First-principles data

Q: What does r²SCAN+rVV10 give for the reaction Si-O + H2 → Si-H + H-O of one molecule with one Si-O bond in SiO2 (amorphous, densified) (initial state with the molecule next to one 1.65 Å bond chosen for a low-lying TS, where the attacked Si has 4 O neighbors and the leaving O has 2 Si, at 123° to that bond) (remark: the glass is a bond-switching model)?
A: The Bader effective charge of the Si being attacked is 3.26 e, the Bader charge of the leaving oxygen is -1.62 e, the Bader charge of the molecule's attacking hydrogen is -0.02 e and the Bader charge of the transferred hydrogen is 0.02 e.